formula  symmetry  case  theory  remark  formation energy [eV]
1T-titanium disulfide  -  neutral S self-interstitial, (0001) biaxial strain ε = +1.5%, 27-atom cell, S-rich limit  MACE-MPA-0 (machine-learned potential)  doubtful: it includes the strain energy of another functional's geometry  2.12
In2GaPAs2  #156  neutral P-on-Ga antisite defect, 24-atom host supercell, chemical potentials taken from the elemental phases  PET-OMat-S (machine-learned potential)  -  1.82
MgZn2S3  P3m1  neutral Zn vacancy (site 2 of 2), 24-atom cell, from the pure elements  LDA  -  4.40
MoTe2  P21/m  neutral C interstitial, 24-atom cell, from the pure elements  vdW-DF-C09  doubtful: it includes the strain energy of another functional's geometry  2.22
ordered Sb2S1.5Se1.5  #6  neutral vacancy on the Sb sublattice (next to 3 S and 3 Se), 40-atom host supercell, chemical potentials taken from the elemental phases  LDA  -  2.43
LaAuAl3  #107  neutral La self-interstitial, 25-atom host supercell, chemical potentials taken from the elemental phases  PET-OMat-S (machine-learned potential)  -  4.61
ordered Zr0.5Ti0.5N  #166  neutral O in an interstitial position, 28-atom host supercell, chemical potentials taken from the elemental phases  SevenNet-l3i5 (machine-learned potential)  -  0.08
Zr4Al2CN  #164  neutral Al self-interstitial, 32-atom host supercell, chemical potentials taken from the elemental phases  SevenNet-l3i5 (machine-learned potential)  -  -0.12
θ-CuGa2  -  neutral Ga self-interstitial, gallium-rich, 24 atoms/cell  PBEsol  -  1.67
spinel ZnIn2O4  Fd-3m  neutral Zn vacancy, 28-atom cell, from the pure elements  SevenNet-l3i5 (machine-learned potential)  -  5.90
Li3Zn2SbO6  C2/m  neutral Li vacancy (site 1 of 2), 36-atom cell, from the pure elements  PBE  -  4.29
Hf6Al2CN  #12  neutral vacancy on the Hf sublattice (next to 1 C and 1 N), 30-atom host supercell, chemical potentials taken from the elemental phases  r²SCAN  -  4.18
HfSnGe2O8  #35  neutral vacancy on the O sublattice (site 4 of 4), 24-atom host supercell, chemical potentials taken from the elemental phases  revTPSS  doubtful: it includes the strain energy of another functional's geometry  4.16
Pb6SnSe7  #139  neutral Pb self-interstitial, 28-atom host supercell, chemical potentials taken from the elemental phases  WC  doubtful: it includes the strain energy of another functional's geometry  2.12
GeSi11  #25  neutral vacancy on the Si sublattice (site 5 of 7), germanium-rich, 24 atoms/cell  rSCAN  doubtful: it includes the strain energy of another functional's geometry  3.57
Ba3AlAs3  #64  neutral vacancy on the As sublattice (next to 1 Al), 28-atom host supercell, chemical potentials taken from the elemental phases  PBEsol+D3  doubtful: it includes the strain energy of another functional's geometry  3.52
RbCu4S3  #123  neutral vacancy on the Rb sublattice, 32-atom host supercell, chemical potentials taken from the elemental phases  MACE-MPA-0 (machine-learned potential)  -  2.02
AlF3  Cmcm  neutral F vacancy (site 4 of 4), 24-atom cell, F-rich  PBE+D3(BJ)  doubtful: it includes the strain energy of another functional's geometry  6.83
Ga3SbAs2  #156  neutral Ga self-interstitial, 24-atom host supercell, chemical potentials taken from the elemental phases  PBE  doubtful  1.69
Mg7La  #123  neutral vacancy on the Mg sublattice (site 3 of 4), (001) biaxial strain ε = +2%, 64-atom cell, La-rich limit  PBEsol  doubtful  0.31
BaNa2S2  P-3m1  neutral S vacancy, 30-atom cell, from the pure elements  PBE  doubtful: it includes the strain energy of another functional's geometry  4.33
rhombohedral tricalcium silicate  #160  neutral vacancy on the O sublattice (site 5 of 9), 27-atom host supercell, chemical potentials taken from the elemental phases  PBEsol  -  5.76
ordered Ga0.5Al0.5P  #156  neutral vacancy on the Al sublattice, 36-atom host supercell, chemical potentials taken from the elemental phases  PET-OMat-S+D3(BJ) (machine-learned potential)  -  5.05
Ag6InSn  #123  neutral vacancy on the Ag sublattice (next to 8 Ag and 4 Sn), 32-atom host supercell, chemical potentials taken from the elemental phases  PET-MAD-S 1.6 (machine-learned potential)  -  0.42
ordered TiTa0.5Nb0.5B4  #47  neutral H in an interstitial position, 24-atom host supercell, chemical potentials taken from the elemental phases  AM05  doubtful: it includes the strain energy of another functional's geometry  1.60
hexagonal mercuric oxide  #152  neutral H in an interstitial position, oxygen-rich, 24 atoms/cell  r2SCAN+D3(BJ)  -  -0.07
SnGe2  #156  neutral vacancy on the Ge sublattice (next to 4 Ge), germanium-rich, 24 atoms/cell  LDA  -  1.59
LiAg2Al  #225  neutral vacancy on the Al sublattice, 32-atom host supercell, chemical potentials taken from the elemental phases  PET-OMat-S (machine-learned potential)  -  1.42
InGaO3  #148  neutral Ga-on-In antisite defect, 40-atom host supercell, chemical potentials taken from the elemental phases  MACE-MPA-0+D3(BJ) (machine-learned potential)  -  -0.45
Li2AgAl  #216  neutral vacancy on the Li sublattice (next to 4 Ag and 4 Li), 32-atom host supercell, chemical potentials taken from the elemental phases  MACE-MPA-0 (machine-learned potential)  -  1.16
ordered Hf0.5Ti0.5O2  #7  neutral Hf-on-Ti antisite defect, 24-atom host supercell, chemical potentials taken from the elemental phases  PBEsol  doubtful  -0.97
Ga2AlAsSb2  #8  neutral vacancy on the Ga sublattice (site 3 of 4), 36-atom host supercell, chemical potentials taken from the elemental phases  SevenNet-l3i5 (machine-learned potential)  -  1.40